Calculated properties

Ta2N (P-31m), (10-11) surface, 13.4 Å film by r2SCAN+SOC → theoretical band gap 0.00 eV; vs expt.: bulk Ta2N (hexagonal, P63/mmc): band gap = 0 eV (metallic, no gap)
BaNiSi (Cmce), (001) surface, 3.8 Å film by DFT-HSE06 (remark: doubtful: this k-mesh is coarse for a metal) → conduction band minimum below the vacuum level 3.59 eV
(110)-oriented GaNi2V surface (P4/mmm), 5.6 Å thick by DFT-PBEsol → vacuum work function 4.62 eV
CdNaSbS3 (C2/c), neutral S vacancy (VS) (4-fold site), 24-atom supercell, elemental reference states by PET-OMat-S (machine-learned potential) → formation enthalpy 1.65 eV
Zn7S4Se3 (Cm) by DFT-HSE06 → a 17.07 Å, unit cell dimension b 3.921 Å, c-axis length 9.595 Å
Al3Ga2In2P7 (R3m), neutral In vacancy (VIn) (site 1 of 2), 42-atom supercell by DFT-r2SCAN → mean radial displacement of the defect's first coordination shell (positive outward) -0.269 Å, maximum host-atom displacement 0.395 Å
Cu2Ag5 (R-3m) by r2SCAN+SOC → density of states N(E) averaged over approximately EF ± 0.2 eV 0.267 states/eV per atom
RuCo2Ni2 (C2/m), (100) surface, 10.8 Å film by HSE12s (remark: doubtful) → vacuum work function 4.29 eV
gupeiite (Fe3Si), Pd atom occupying a Fe lattice site (PdFe) (next to 8 Fe), with 16.7% palladium by DFT-PBEsol → density of states N(E) averaged over approximately EF ± 0.4 eV 0.800 states/eV per atom, spin polarization near the Fermi level -22.58 %, total spin moment per cell 10.51 Bohr magnetons, highest spin moment of any atom 2.167 Bohr magnetons
Co3AgCu2 (Cm), Ru substituting for Co (next to 4 Ag, 5 Co and 3 Cu), 1 in 18 by DFT-r2SCAN → density of states N(E) averaged over approximately EF ± 0.4 eV 0.664 states/eV per atom, spin polarization near the Fermi level -57.84 %, total spin moment per cell 33.09 Bohr magnetons, highest spin moment of any atom 2.024 Bohr magnetons
Nb2ZrSnS8 (P2/m) by rVV10 → density of states N(E) averaged over approximately EF ± 0.4 eV 0.458 states/eV per atom
RhPt2Zn (I4/mmm), (100) surface, 5.8 Å film by DFT-r2SCAN → density of states N(E) averaged over approximately EF ± 0.2 eV 0.895 states/eV per atom, spin polarization near the Fermi level -0.67 %, highest spin moment of any atom 0.132 Bohr magnetons
chalcopyrite MgGeAs2, Ru atom occupying a Ge lattice site (RuGe), 1 out of 8 by optB86b-vdW (remark: doubtful: it includes the strain energy of another functional's geometry) → energy of substitution 1.32 eV
HfLa3Sb5 (P63/mcm), neutral Sb vacancy (VSb) (7-fold site), 36-atom supercell, elemental reference states by MACE-MPA-0 (machine-learned potential) → formation enthalpy 2.12 eV
anti-CdI2-type Ti2O, Al atom occupying a Ti lattice site (AlTi), 1 out of 18 by GFN1-xTB (tight binding) → density of states N(E) averaged over approximately EF ± 0.4 eV 2.537 states/eV per atom
Ca2GeSiN4 (I-4), Bi substituting for Si, 1 in 4 by SOGGA → total spin moment per cell 0.929 Bohr magnetons, highest spin moment of any atom 0.134 Bohr magnetons
AgPdZrMg (F-43m) by r2SCAN+D3(BJ) → density of states N(E) averaged over approximately EF ± 0.4 eV 0.634 states/eV per atom
Nb4Pb2SrBa2O15 (P3m1) by mBEEF (remark: doubtful: it includes the strain energy of another functional's geometry) → enthalpy of formation -2.83 eV atom⁻¹
(100)-oriented MgCa2O3 surface (Immm), 9.7 Å thick by DFT-PBEsol → conduction band minimum below the vacuum level 1.77 eV
(11-20)-oriented AlTaN2 surface (P3m1), 7.8 Å thick by TASK → density of states N(E) averaged over approximately EF ± 0.2 eV 0.312 states/eV per atom
Al4Mo (Cm) by DFT-HSE06 → density of states N(E) averaged over approximately EF ± 0.4 eV 0.270 states/eV per atom
ordered Ba0.5Ca0.5ZnSn (P-3m1) by DFT-PBEsol (remark: without LO-TO splitting) → highest Γ-point phonon frequency 194 cm^-1
PuRu2Si2 (I4/mmm), La substituting for Pu, 1 in 5 by DFT-PBEsol → energy of substitution -0.43 eV
Bi2O2Se (C2/c) by DFT-HSE06 → theoretical band gap 1.91 eV